DFT results

BLYP run on Ca2RhPd (space group Fm-3m), neutral H interstitial, 32-atom cell, from the pure elements (remark: doubtful: it includes the strain energy of another functional's geometry) finished: E_f = -0.52 eV
GAM run on Fe4Cu3CdO12 (space group Im-3), neutral Fe vacancy, 40-atom cell finished: DOS within ~0.4 eV of E_F = 0.332 states/eV per atom, DOS spin polarization near E_F = -14.13 %, M_tot per cell = 22.99 μB, largest local magnetic moment (spin contribution) = 3.707 μB
r2SCAN+SOC run on MgZr2Pt2 (space group P4/mbm), neutral platinum-on-zirconium antisite, 30-atom cell, from the pure elements (remark: doubtful: it includes the strain energy of another functional's geometry) finished: E_f = 1.49 eV
GGA-PBEsol run on BaTiPt (space group P4/nmm) finished: B_0 = 51 GPa
HSEsol run on AsO2, selenium-for-oxygen substitution (site 1 of 3) in a sheet, 1 in 16 (remark: doubtful) finished: E_vac − E_VBM = 8.38 eV
SevenNet-l3i5 (machine-learned potential) run on MnFe7 (space group Cmmm), (010) surface, 3.9 Å film finished: surface energy per unit area = 1.55 J/m^2
mBEEF run on ScRuNiZn (space group F-43m) finished: DOS within ~0.4 eV of E_F = 0.614 states/eV per atom
evGW@r2SCAN run on ordered Cd0.75Zn0.25Se (space group Pm) finished: calculated widest band gap in the vicinity of the Fermi level = 1.587 eV, calculated energy separation between the highest filled and lowest empty states = 1.587 eV